Computed values

* TaWMoC3 [R3]: PBEsol+DMFT largest screened d-shell local moment in the paramagnetic phase 0.101 Bohr magnetons, max. d-shell μ_inst 1.705 Bohr magnetons, m*/m_band 1.025
* Ir4GeSi [P4/mmm, No. 123]: rev-vdW-DF2 V/N 15.4 Å³/atom
* Hf2N2S [P-3m1, No. 164], uniaxially strained by +2.25% along [0001], zero transverse strain: HSE calculated energy band gap 1.45 eV
* MgAl2GeO6 [R3, No. 146]: r²SCAN mass density 4.540 g/cm³, average nearest-neighbor distance 1.873 Å, unit-cell parameter a 4.864 Å, c 13.22 Å, Al-site bond length averaged over the 6 nearest neighbours 1.926 Å
* Sc2GeS [P63/mmc, No. 194]: r²SCAN lowest ω_opt(Γ) (< 0 if imaginary) 73.88 1/cm
* intermetallic V2Pb [I4/mmm, No. 139], in the Ta2Pb lattice: r²SCAN (remark: without LO-TO splitting) ω_max(Γ) 185 1/cm
* intermetallic Ta3Mo2 [R-3m, No. 166]: LDA V/N 16.3 Å³/atom
* NaLiCdSnTe4 [I-4, No. 82]: PET-MAD-S 1.6+D3(BJ) (machine-learned potential) (remark: doubtful: the cell and its end members may not have kept one structure) energy relative to the composition-weighted average of Na2CdSnTe4 and Li2CdSnTe4 in their I-4 forms -1.735 meV/atom
* Tl2ZnGeS4 [I-42m, No. 121], in the Tl2CdGeS4 lattice: GW (G0W0 from HSE06) calculated energy band gap 2.04 eV
* CaBiS3 (calcium bismuth sulfide) [C2/m, No. 12], in the CaBiSe3 lattice: PET-OMAD-S (machine-learned potential) lowest ω_opt(Γ) (< 0 if imaginary) -54.39 1/cm
* ZnSn2C3N6 [C2/m], at 16 GPa: r²SCAN (remark: without LO-TO splitting) ω_max(Γ) 2072 1/cm
* Ga3N2P [I-4m2, No. 119]: PET-OMAD-S (machine-learned potential) V/N 13.9 Å³/atom
* CsAgSnCl6 [P312], +4.5% shear strain between [11-20] and [1-100]: HSE calculated energy band gap 3.31 eV
* beta-InSe [P63/mmc], +1% uniaxial strain along [1-100]: r2SCAN+D3(BJ) elastic strain energy 0.552 meV/atom, applied uniaxial stress (σ > 0 for tension) 0.593 GPa
* Hg2SnGeAs3P [P1, No. 1]: PET-MAD-S 1.6 (machine-learned potential) v_t (polycrystal) 2.000 km/s, Debye temperature from elastic constants 224.4 K
* intermetallic HfZr2Ag [Cmmm, No. 65]: HSE N(E) within ~0.4 eV of E_F 0.690 states/eV per atom
* intermetallic Ta2NbV2 [Amm2, No. 38]: r²SCAN N(E) within ~0.4 eV of E_F 1.494 states/eV per atom, maximum phonon frequency at Γ (simulation cell) 236.9 1/cm, energy relative to the composition-weighted average of Ta3V2 and Nb3V2 in their I4/mmm forms 4.791 meV/atom
* In2AlNSb2 [P3m1, No. 156]: HSEsol calculated energy band gap 0.00 eV
* Bi2CrAlO6 (bismuth chromium aluminum oxide) [R3, No. 146]: r2SCAN+rVV10 formation energy -2.12 eV per atom
* GaSc2AlN4 (gallium scandium aluminum nitride) [Pmmm, No. 47]: r2SCAN+SOC V/N 10.3 Å³/atom
* LuGaAl2O6 (lutetium gallium aluminum oxide) [R3m, No. 160]: r²SCAN formation energy -2.97 eV per atom
* Ca2LaTaO6 (calcium lanthanum tantalum oxide) [C2/m, No. 12]: r²SCAN lowest ω_opt(Γ) (< 0 if imaginary) -37.41 1/cm, one-third of the trace of the high-frequency dielectric tensor 4.116, orientationally averaged refractive index in the long-wavelength limit 2.029
* Mn [R-3m], at 15 GPa: r²SCAN lowest ω_opt(Γ) (< 0 if imaginary) 125.5 1/cm
* HfZrCl4 [Pm]: PET-OMat-S+D3(BJ) (machine-learned potential) V/N 20.8 Å³/atom
* CaCuO2 (calcium copper oxide) [P4/mmm, No. 123], [110] axis strained uniaxially by +0.75%: r²SCAN unit-cell parameter a 3.844 Å, c 3.161 Å, mass density 4.823 g/cm³, average nearest-neighbor distance 2.063 Å, shortest O–neighbor distance in the first coordination shell 1.922 Å, first-shell O bond distance (max.) 1.922 Å [expt.: unstrained CaCuO2 (tetragonal, P4/mmm): a = 3.85, c = 3.16 Å]
* Ga5In3As8 (gallium indium arsenide) [P3m1, No. 156]: r2SCANh calculated direct gap E_g,dir 0.713 eV
* KNaAg2C4N4 [P2/m, No. 10]: PET-OMat-S (machine-learned potential) (remark: without LO-TO splitting) ω_max(Γ) 2184 1/cm
* AgCuMgSnTe4 [I-4, No. 82], [001] axis strained uniaxially by +1%: r²SCAN unit-cell parameter a 6.341 Å, c 12.66 Å, mass density 5.382 g/cm³, average nearest-neighbor distance 2.663 Å, shortest Te–neighbor distance in the first coordination shell 2.579 Å, first-shell Te bond distance (max.) 2.821 Å
* ZrTiCSe [P-6m2, No. 187]: GGA-PBEsol N(E) within ~0.2 eV of E_F 0.239 states/eV per atom, shear modulus (VRH average) 119.0 GPa, Young's modulus E in the Hill approximation 289.2 GPa, stiffness matrix element C11 300.2 GPa, stiffness matrix element C12 90.20 GPa, stiffness matrix element C13 106.1 GPa
* 3R-WS2 [R3m], +1.2% biaxial strain in the (0001) plane: rev-vdW-DF2 calculated energy band gap 0.93 eV [expt.: unstrained WS2 (3R, R3m): optical gap 2.07 eV]
* intermetallic TiRu2NiAl2 [Cmmm, No. 65]: r²SCAN lowest ω_opt(Γ) (< 0 if imaginary) 165.7 1/cm
* SrMn2H6 (strontium manganese hydride) [P6/mmm, No. 191]: HSE calculated energy band gap 0.00 eV